Simulation summary

When the band of the antisymmetric N-H stretch of hydrogen-bonded NH2 bonded to Hf and Si (mixed with the N-H stretch of weakly hydrogen-bonded NH2 bonded to Hf and Si; one mode per cell) at the reacting site after the step N-H* + HfI4 → N-HfI3* + HI on β-Si3N4(0001) with surface densities of 6.0 nm⁻² for NH2 and 6.0 nm⁻² for NH (cell area 1.5 nm²) is calculated with rev-vdW-DF2 (remark: the product may have lower forms), the mean length of the bonds involved in the stretch is 1.027 angstrom.
When the band of the antisymmetric Hf-O stretch of O bonded to three Hf and Ru (one mode per cell) at the reacting site after the step O-H* + Ru(EtCp)(dmpd) → O-Ru(EtCp)* + Hdmpd (dmpd = 2,4-dimethylpentadienyl) on (-111) facet of monoclinic HfO2 hydroxylated to 2.3 terminal and 2.3 bridging OH sites per nm² (cell area 1.3 nm²) is calculated with PBEsol (remark: the product may have lower forms), the mean length of the bonds involved in the stretch is 2.137 angstrom.
We ran r²SCAN+rVV10 on the band of the Si-O stretch of OH bonded to Si (mixed with the motion of the slab's own bonds; the higher in wavenumber of 2 such; one mode per cell) at the reacting site before the step O-HfCl3* + H2O2 → O-HfCl2(OOH)* + HCl (earlier: HfCl4 binds at O-H and loses Cl as HCl) on α-cristobalite SiO2(101) surface with 4.9 single silanol groups per nm² (cell area 1.6 nm²) and found that its mean length of the bonds involved in the stretch is 1.612 angstrom, its Cartesian harmonic force constant k coupling the two atoms along their bond is 29.6 eV/Å² and its weight of the assigned motion in the band is 76 %.
When the band of the antisymmetric C-H stretch of CH3 bonded to Sn (6 modes per cell) at the reacting site before the step O-SnMe3* + H2O → O-SnMe2(OH)* + CH4 (earlier: SnMe4 binds at O-H and loses Me as CH4) on amorphous InGaZnO4 with a surface OH density of 6.9 nm⁻² (cell area 1.2 nm²) is calculated with r²SCAN+rVV10 (remark: one small patch, and a learned potential made the glass), the mean length of the bonds involved in the stretch is 1.091 angstrom and the Cartesian harmonic force constant k coupling the two atoms along their bond is 30.9 eV/Å².
When the band of the antisymmetric Mo-N stretch of NH2 bonded to two Mo (one mode per cell) at the reacting site after the step NH3 → NH2* + H* (NH3 dissociates at a bond to H) on Mo(110) with 0.5 ML O in threefold hollows, (2×1) (cell area 1.1 nm²) is calculated with r²SCAN+rVV10 (remark: the product may have lower forms), the mean length of the bonds involved in the stretch is 2.170 angstrom and the Cartesian harmonic force constant k coupling the two atoms along their bond is 7.3 eV/Å².
We ran r²SCAN+rVV10 on the band of the symmetric C-H stretch of CH3 bonded to O (2 modes per cell) at the reacting site after the step Si-H* + SiPh(OMe)3 → Si-SiPh(OMe)2* + MeOH on H/Si(100)-(2×1) at 1 ML coverage (one H on each dimerized Si) (cell area 1.2 nm²) (remark: the product may have lower forms) and found that its mean length of the bonds involved in the stretch is 1.096 angstrom and its Cartesian harmonic force constant k coupling the two atoms along their bond is 28.8 eV/Å².
We ran PBEsol on the band of the O-H stretch of OH bonded to two Al (one mode per cell) at the reacting site before the step O-SiMe3* + TiCl4 → O-TiCl3* + SiMe3Cl (earlier: SiMe3(NMe2) binds at O-H and loses NMe2 as HNMe2) on hydroxylated (0001) surface of α-Al2O3 at a bridging OH coverage of 15.3 nm⁻² (cell area 1.4 nm²) and found that its mean length of the bonds involved in the stretch is 0.973 angstrom.